First-principles data

Calculations on Hf4C2SbP (P-6m2) with r²SCAN+rVV10 yield an atomic volume of 16 A^3/atom.